DFT results

According to DFT-HSE06, titanium substituting for indium near the interface of amorphous HfO$_{2}$ on amorphous In$_{2}$O$_{3}$ (z = 3.0 Å into amorphous In$_{2}$O$_{3}$, with z = 0 at interface 1) (remark: one site in one model; shallow levels aren't counted) has an equilibrium trap charge state with E$_{F}$ at E$_{v}$ of a-In$_{2}$O$_{3}$ of 3 e and a most stable charge state when E$_{F}$ lies at the CBM of a-In$_{2}$O$_{3}$ of 1 e.